AuCu$_3$Pd$_4$ [Pmma] by DFT (r2SCAN) => electrons per atom (filled shells, Pd 4d) 9.5, band centre from the Fermi level (filled shells, Pd 4d) -2.40 eV, electrons per atom (filled shells, Cu 3d) 9.8, band centre from the Fermi level (filled shells, Cu 3d) -2.00 eV, electrons per atom (filled shells, Au 5d) 9.7, band centre from the Fermi level (filled shells, Au 5d) -4.36 eV
AgCr$_4$MnS$_8$ [F-43m] by DFT (r2SCAN) => site moments (Ag) -0.09 μB, site moments (Mn) 4.07 μB, site moments (Cr) 2.79 μB
As$_3$CSc$_8$Se$_3$ [R-3m] by DFT (r2SCAN) => field gradient Vzz (C) -0.10 ×10²¹ V/m², field gradient's asymmetry (C) 0.00, field gradient Vzz (As) -1.82 ×10²¹ V/m², field gradient's asymmetry (As) 0.95, quadrupole coupling size (As) 13.7 MHz, highest NQR line (As) 7.79 MHz
CoFeIrNb [Pmmm] by DFT (r2SCAN) => elastic constant (C44) 137 GPa, elastic constant (C55) 130 GPa, elastic constant (C66) 141 GPa
PdPtCuIn [F-43m] by DFT (r2SCAN) => volume 15.4 Å³/atom
C15 Al$_2$Y by DFT (r2SCAN) => unscreened plasma energy of free electrons 3.74 eV, lowest plasmon 14.54 eV, sunlight absorbed by an opaque piece 41 %, daylight through a 10 nm film 14 %, mean interband ε2 from 800 to 2500 nm 30
AgOP$_2$Y$_2$ [C2/m] by DFT (r2SCAN) => bulk over shear modulus 2.57, longitudinal sound speed 5.17 km/s, transverse sound speed 2.62 km/s, mean sound speed 2.93 km/s, Debye temperature 329 K, minimum lattice thermal conductivity 0.82 W/(m K)
BMgO$_4$Ti [P2$_1$/c] by r2SCAN+U shifted to the HSE06 gap => refractive index at 589 nm (at 31° from c) 1.84, refractive index at 589 nm (at 13° from a) 1.89, refractive index at 589 nm (along b) 1.89
CsRbS$_2$SeSi [C2/m] by r2SCAN+rVV10 => band centre from the valence band top (filled shells, Se 4p) -1.03 eV, electrons per atom (filled shells, S 3p) 4.9, band centre from the valence band top (filled shells, S 3p) -2.12 eV
CsCdInF6 [Imma] by r2SCAN+SOC => valence spin splitting 0.00 meV, valence spin splitting coefficient α 0.00 eV Å, conduction spin splitting 0.00 meV, conduction spin splitting coefficient α 0.00 eV Å
Ag2SbF8 [C2/m] by r2SCAN+rVV10 => site moments (Ag) 0.31 μB
Ir$_3$La$_2$Rh [R-3m] by DFT (r2SCAN) => bulk modulus 176 GPa
Cs$_2$P$_3$ [Fmmm] by r2SCAN+rVV10 => mean Bader basin volume (Cs) 39.6 Å³, mean Bader basin volume (P) 30.9 Å³
NaRu2P2 [I4/mmm] by DFT (r2SCAN) => wavelength (dip in reflectance) 450 nm, reflectance (dip in reflectance) 40 %
ZnCoFe4O8 [F-43m] by r2SCAN+U shifted to the HSE06 gap => refractive index at long wavelengths 2.19, electronic permittivity 4.79, refractive index at 589 nm 2.30, onset of direct absorption at 1 per μm 2.95 eV, calculated onset above band gap 1.07 eV, onset of direct absorption at 10 per μm 3.45 eV
C$_2$CrGa$_2$Mo$_3$ [P3m1] by DFT (r2SCAN) => electrons per atom (filled shells, Mo 4d) 5.2, band centre from the Fermi level (filled shells, Mo 4d) -3.44 eV, electrons per atom (filled shells, Cr 3d) 5.0, band centre from the Fermi level (filled shells, Cr 3d) -2.41 eV, electrons per atom (filled shells, Ga 4s) 1.1, band centre from the Fermi level (filled shells, Ga 4s) -6.74 eV
Sm2Ta2O7Cl2 [C2/m] by DFT (r2SCAN) => electron density of states mass 4.1 m_e, effective density of conduction states at 300 K 2.1e+20 per cm³, distance to the next conduction band 0.19 eV, hole mass 2.7 m_e, hole density of states mass 7.1 m_e, effective density of valence states at 300 K 4.7e+20 per cm³
Ca$_5$InSn$_4$ [P4/mmm] by DFT (r2SCAN) => shear modulus 28.4 GPa, Young's modulus 69.6 GPa, Poisson ratio 0.22, density 4.74 g/cm³, hydrostatic bulk modulus 41.4 GPa, universal anisotropy index 0.08
C$_{13}$H$_{13}$F$_2$NO$_5$ [P-1] by r2SCAN+rVV10 => electron mass (at 4° from a) 5.5 m_e, electron mass (at 10° from the normal to the ac plane) 17 m_e
(NH3OH)2TiF6·2H2O [P21/c] by r2SCAN+U+rVV10 => shear modulus 11.4 GPa, Young's modulus 30.4 GPa, Poisson ratio 0.33, density 2.14 g/cm³, hydrostatic bulk modulus 25.4 GPa, universal anisotropy index 1.5
C14H10FNO2 [P21] by r2SCAN+rVV10 => energy above hull 296 meV/atom, cohesive energy 5.26 eV/atom, density 1.56 g/cm³
ClF$_4$Fr [Immm] by DFT (r2SCAN) => volume 19.9 Å³/atom
NbVW [Imma] by DFT (r2SCAN) => quadrupole coupling size (V) 2.91 MHz, highest NQR line (V) 0.617 MHz, field gradient Vzz (W) 5.74 ×10²¹ V/m², field gradient's asymmetry (W) 0.87
Ag$_3$GaLa$_2$ [Pmm2] by DFT (r2SCAN) => elastic constant (C44) 26.6 GPa, elastic constant (C55) 18.8 GPa, elastic constant (C66) 22.6 GPa
Ir$_2$NbSrTi [I-4m2] by DFT (r2SCAN) => volume 20.7 Å³/atom
B$_2$MoZr$_2$ [P4/mbm] by DFT (r2SCAN) => electrons per atom (filled shells, Zr 4d) 2.9, band centre from the Fermi level (filled shells, Zr 4d) -2.02 eV, electrons per atom (filled shells, Mo 4d) 5.2, band centre from the Fermi level (filled shells, Mo 4d) -1.54 eV, electrons per atom (filled shells, B 2p) 2.5, band centre from the Fermi level (filled shells, B 2p) -2.47 eV
C$_3$H$_{19}$NNa$_2$O$_{12}$P$_2$ [P-1] by r2SCAN+rVV10 => mean Bader charge (Na) 0.90 e, mean Bader charge (C) -0.11 e, mean Bader charge (P) 3.61 e, mean Bader charge (O) -1.40 e, mean Bader charge (N) -1.19 e, mean Bader charge (H) 0.49 e
SrI$_2$·6H$_2$O [P321] by r2SCAN+rVV10 => electron density of states mass 0.38 m_e, effective density of conduction states at 300 K 6e+18 per cm³, distance to the next conduction band 1.84 eV, hole mass 1.2 m_e, hole density of states mass 6.5 m_e, effective density of valence states at 300 K 4.2e+20 per cm³
NiPt$_3$ [Imm2] by DFT (r2SCAN) => mean interband ε2 from 800 to 2500 nm 62
F$_6$Li$_2$Mn [P-3m1] by r2SCAN+U shifted to the HSE06 gap => refractive index at 589 nm (across c) 1.64, refractive index at 589 nm (along c) 1.62
FHLa$_2$Te$_2$ [P-6m2] by DFT (r2SCAN) => field gradient Vzz (F) -5.50 ×10²¹ V/m², field gradient's asymmetry (F) 0.00
Zr6FeSe2 [P-62m] by DFT (r2SCAN) => formation energy -0.70 eV/atom